Calculated properties

Crystal  Case  Functional  Remark  Quadrupole coupling C_Q of ¹⁷O [MHz]  Field-gradient asymmetry η
am-InGaZnO₄  O atom (of a hydroxyl; neighbours Ga at 2.02 Å (which has 5 O), Zn at 2.02 Å (5 O), Ga at 2.08 Å (5 O); H at 0.970 Å; 0.97 Å from the defect) at interstitial H (charge +1; as a hydroxyl; nearest metals Ga at 2.4 Å, Ga at 2.7 Å, Zn at 2.7 Å, Ga at 2.8 Å and Ga at 3.2 Å)  LAK on r²SCAN geometries  such values missed their lab check; a learned potential made the glass; includes a lasting rearrangement of the glass  -6.57  0.08